{"compound": "Ca-Nb co-doped wurtzite GaN with 16.7% Ca and 8.33% Nb on the cation sites", "system": "zero pressure, one Ga36Ca8Nb4N48 SQS", "method": "r2SCAN+rVV10", "remark": "the same calculation in HSE06 missed its lab check", "calculated band gap (counting any defect levels) [eV]": 1.63}
{"compound": "polar orthorhombic (Pca21) HfO2 with Ba on 3.12% of the cation sites and compensating vacancies on 1.56% of the O sites", "system": "(111) film at -3% biaxial strain, one quasi-random Hf31BaO63 cell", "method": "DFT (r2SCAN)", "remark": "not checked against measurements", "calculated band gap (counting any defect levels) [eV]": 4.44}
{"compound": "perovskite-type SrTiO3 in which barium replaces 4 of the strontium atoms in 8 formula units", "system": "one quasi-random cell, (001) film at -1% biaxial strain, space group P42mc", "method": "HSE06 on r2SCAN+rVV10 geometries", "remark": "not checked against measurements; for one orientation of the dopants", "calculated band gap [eV]": 3.38}
{"compound": "Mg/O co-substituted wurtzite Al0.67Sc0.33N (8.33% of cation sites Mg, 8.33% of anion sites O)", "system": "zero pressure, one Al28Sc16Mg4N44O4 SQS", "method": "DFT (PBEsol)", "remark": "the same calculation in HSE06 missed its lab check", "calculated band gap (counting any defect levels) [eV]": 2.94}
{"compound": "HfO2 in the tetragonal P42/nmc structure with Sc replacing 6.25% of the cations, charge-balanced by vacancies on 1.56% of the O sites", "system": "film constrained in plane to the (001) net of the polar phase, biaxially strained by -1%, own lowest-energy orientation, alloy modeled by one Hf30Sc2O63 SQS", "method": "DFT (r2SCAN)", "remark": "not checked against measurements", "calculated band gap (counting any defect levels) [eV]": 4.65}
{"compound": "Sc-doped zinc-blende GaN (41.7% of cations replaced)", "system": "zero pressure, one Ga28Sc20N48 SQS", "method": "HSE06 on r2SCAN+rVV10 geometries", "remark": "this method missed its lab check", "calculated band gap (counting any defect levels) [eV]": 3.88}
{"compound": "Hf0.5Zr0.5O2:Y,Ti (P21/c monoclinic), Y on 12.5% and Ti on 6.25% of cation sites, compensating vacancies on 3.12% of O sites", "system": "zero pressure, one Hf13Zr13Y4Ti2O62 SQS", "method": "HSE06 on r2SCAN+rVV10 geometries", "remark": "not checked against measurements", "calculated band gap (counting any defect levels) [eV]": 4.58}
{"compound": "wurtzite-phase AlN", "system": "(0001) thin film, in-plane biaxial strain +1%, homogeneous ferroelectric switching along the path through the planar h-BN-like configuration", "method": "HSE06 on r2SCAN+rVV10 geometries", "calculated band gap (at the transition state) [eV]": 4.97}
{"compound": "Ca/Ti co-doped zinc-blende AlN (8.33% Ca and 8.33% Ti, as fractions of cation sites)", "system": "zero pressure, one Al40Ca4Ti4N48 SQS", "method": "DFT (r2SCAN)", "remark": "the same calculation in HSE06 missed its lab check", "calculated band gap (counting any defect levels) [eV]": 1.96}
{"compound": "Be-doped rock-salt MgO (2 Be replacing Mg in 16 formula units)", "system": "one quasirandom P1 structure, (001) film strained to match the VN lattice in plane", "method": "r2SCAN+rVV10", "remark": "not checked against measurements", "calculated band gap [eV]": 5.73}
{"compound": "polar orthorhombic (Pca21) ZrO2 with Ge on 6.25% of the cation sites", "system": "(111) epitaxial film, biaxial strain of -1%, alloy modelled by one Zr30Ge2O64 SQS, spatially uniform switching where the spacer layers turn polar and the polar layers turn into spacers", "method": "HSE06 on r2SCAN+rVV10 geometries", "calculated band gap (at the transition state) [eV]": 5.66}
{"compound": "tetragonal (P42/nmc) HfO2 with In on 18.8% of the cation sites and compensating vacancies on 4.69% of the O sites", "system": "stress-free, one quasi-random Hf26In6O61 cell", "method": "HSE06 on r2SCAN+rVV10 geometries", "remark": "not checked against measurements; the tetragonal cell is distorted, and is tetragonal only on average", "calculated band gap (counting any defect levels) [eV]": 4.61}